Calculated properties

[r2SCAN+rVV10] adsorbate-free Ag(111), reaction H2O → OH* + H* (dissociative adsorption), surface supercell of 1.15 nm²: Bader charge on the reacting Ag atom in the transition state = 0.14 e, Bader charge on the reacting O atom in the transition state = -1.12 e, Bader charge on the reacting H atom in the transition state = 0.06 e